## O⁺ elimination from SbO2Br⁺ in vacuum to yield SbOBr
ωB97M-V//ωB97X-D3(BJ) results
remark: not checked against measurements
D(0 K): 5.24 eV

## gas-phase dissociation SiMeI3⁻ → SiMeI2⁻ + I
ωB97M-V//ωB97X-D3(BJ) results
remark: not checked against measurements
D(0 K): 1.63 eV

## the gas-phase dissociation SiH2(SMe2)⁺ → SiH(SMe2) + H⁺
ωB97M-V//ωB97X-D3(BJ) results
remark: not checked against measurements
D(0 K): 9.72 eV

## gas-phase dissociation MoO2Cl(NEt2)⁻ → MoO2Cl⁻ + NEt2
ωB97M-V//ωB97X-D3(BJ) results
remark: not checked against measurements; a ground state's spin is unsure
D(0 K): 2.78 eV

## gas-phase dissociation Ir(OAc)⁺ → Ir + OAc⁺ (rearranged)
ωB97M-V//ωB97X-D3(BJ) results
remark: not checked against measurements
D(0 K): 3.27 eV

## gas-phase dissociation Si(OH)(OEt)2⁻ → Si(OH)(OEt) + OEt⁻
ωB97M-V//ωB97X-D3(BJ) results
remark: not checked against measurements
D(0 K): 2.60 eV

## BFCl2⁻(g) → BCl2⁻(g) + F(g)
ωB97M-V//ωB97X-D3(BJ) results
remark: not checked against measurements
D(0 K): 5.82 eV

## gas-phase dissociation SiH2(NHtBu)2⁺ → SiH(NHtBu)2 + H⁺
ωB97M-V//ωB97X-D3(BJ) results
remark: not checked against measurements
D(0 K): 9.51 eV

## breakup of the free negative ion Se(CF3)⁻ into CF3 and a singly charged selenium anion
ωB97M-V//ωB97X-D3(BJ) results
remark: not checked against measurements
D(0 K): 3.60 eV

## the gas-phase dissociation GaMe3(NMe3)⁺ → GaMe3⁺ + NMe3
ωB97M-V//ωB97X-D3(BJ) results
remark: not checked against measurements
D(0 K): 1.78 eV

## gas-phase dissociation Al(allyl)3⁺ (rearranged) → Al(allyl)2 + allyl⁺
ωB97M-V//ωB97X-D3(BJ) results
remark: not checked against measurements
D(0 K): 3.21 eV

## gas-phase dissociation MoOCl(OtBu)⁺ → MoCl(OtBu)⁺ + O
ωB97M-V//ωB97X-D3(BJ) results
remark: not checked against measurements
D(0 K): 5.80 eV

## gas-phase dissociation GeH2Et2⁺ → GeHEt2 + H⁺
ωB97M-V//ωB97X-D3(BJ) results
remark: not checked against measurements
D(0 K): 8.09 eV

## the gas-phase dissociation VCl3(SMe)⁻ → VCl2(SMe)⁻ + Cl
ωB97M-V//ωB97X-D3(BJ) results
remark: not checked against measurements; far from the other functionals
D(0 K): 4.18 eV

## H⁻ + GeH(GeH3) dissociation channel of isolated GeH2(GeH3)⁻
ωB97M-V//ωB97X-D3(BJ) results
remark: not checked against measurements
D(0 K): 3.76 eV

## gas-phase dissociation RhCp(CO)(PMe3)⁺ → Rh(CO)(PMe3)⁺ + Cp
ωB97M-V//ωB97X-D3(BJ) results
remark: not checked against measurements
D(0 K): 3.48 eV

## gas-phase dissociation dmamp⁻ → CH2NMe2⁻ + Me2CO, parent molecule: 1-dimethylamino-2-methyl-2-propoxyl radical
ωB97M-V//ωB97X-D3(BJ) results
remark: not checked against measurements
D(0 K): 1.97 eV

## gas-phase dissociation Si(O)MeF⁺ → SiMeF⁺ + O
ωB97M-V//ωB97X-D3(BJ) results
remark: not checked against measurements
D(0 K): 4.51 eV

## gas-phase dissociation Nb(vinyl)Cl4⁻ → NbCl4⁻ + C2H3
ωB97M-V//ωB97X-D3(BJ) results
remark: not checked against measurements
D(0 K): 2.22 eV

## gas-phase dissociation TiF2(NMe2)⁻ → TiF2 + NMe2⁻
ωB97M-V//ωB97X-D3(BJ) results
remark: not checked against measurements; a ground state's spin is unsure
D(0 K): 3.63 eV

## gas-phase dissociation MnCp2⁺ → MnCp + Cp⁺
ωB97M-V//ωB97X-D3(BJ) results
remark: not checked against measurements; far from the other functionals
D(0 K): 5.09 eV

## gas-phase dissociation PEt2⁺ → PEt⁺ + C2H5
ωB97M-V//ωB97X-D3(BJ) results
remark: not checked against measurements
D(0 K): 3.53 eV

## H⁺ elimination from H2O2⁺ in vacuum to yield HO2, parent molecule: hydrogen peroxide
ωB97M-V//ωB97X-D3(BJ) results
remark: not checked against measurements
D(0 K): 6.58 eV

## F⁺ elimination from SiF3(O2CH)⁺ in vacuum to yield SiF2(O2CH)
ωB97M-V//ωB97X-D3(BJ) results
remark: not checked against measurements
D(0 K): 12.95 eV

## gas-phase dissociation SnCl3(O2CH)⁺ (rearranged) → SnCl3 + O2CH⁺ (rearranged)
ωB97M-V//ωB97X-D3(BJ) results
remark: not checked against measurements
D(0 K): 0.57 eV

## gas-phase dissociation ZrCl(OMe)2⁻ → Zr(OMe)2 + Cl⁻
ωB97M-V//ωB97X-D3(BJ) results
remark: not checked against measurements; a ground state's spin is unsure; spin-contaminated
D(0 K): 2.42 eV

## fragmentation of gaseous SnF2Cl⁺ to SnF2⁺ and a neutral Cl atom
ωB97M-V//ωB97X-D3(BJ) results
remark: not checked against measurements
D(0 K): 3.09 eV

## SbOF3⁻(g) → SbOF2⁻(g) + F(g)
ωB97M-V//ωB97X-D3(BJ) results
remark: not checked against measurements
D(0 K): 2.66 eV

## Sn(NH2) + NH2⁺ product channel in the gas-phase dissociation of Sn(NH2)2⁺
ωB97M-V//ωB97X-D3(BJ) results
remark: not checked against measurements
D(0 K): 5.84 eV

## GaCl2(NC4H8)⁻(g) → GaCl(NC4H8)⁻(g) + Cl(g), ligand: pyrrolidino
ωB97M-V//ωB97X-D3(BJ) results
remark: not checked against measurements
D(0 K): 3.14 eV

## gas-phase dissociation MgCl(NHMe)⁺ → MgCl + NHMe⁺ (rearranged)
ωB97M-V//ωB97X-D3(BJ) results
remark: not checked against measurements
D(0 K): 1.04 eV

## gas-phase dissociation SiMe2(OSiMe3)⁺ → SiMe2 + OSiMe3⁺ (rearranged)
ωB97M-V//ωB97X-D3(BJ) results
remark: not checked against measurements
D(0 K): 4.75 eV